| compound | space group | case | theory | remark | ¹⁷O HFC principal value Aii (lowest in magnitude) [MHz] | ¹⁷O principal hyperfine coupling constant (middle by magnitude) [MHz] | principal component of A(¹⁷O) with the largest absolute value [MHz] | A_iso^core(¹⁷O) [MHz] |
|---|---|---|---|---|---|---|---|---|
| α-Al2O3 | R-3c | N on O's site next to interstitial Cu, charge -1, spin 1/2, about C1 symmetry, nucleus: O with 4 Al at 1.85 to 2.08 Å, 2.08 Å from the atom with the most spin | HSE | this charge is never the stable one | -161 | -162 | -205 | 9.05 |
| monoclinic HfO2 | P21/c | Sn on Hf's site next to Zr on Hf's site, charge -1, spin 1/2, about C1 symmetry, nucleus: O with 1 Zr at 2.02 Å, 1 Hf at 2.10 Å and 1 Sn at 2.10 Å, 2.1 Å from the atom with the most spin | HSE | this charge is never the stable one | -68.7 | -69.2 | -97.4 | 6.62 |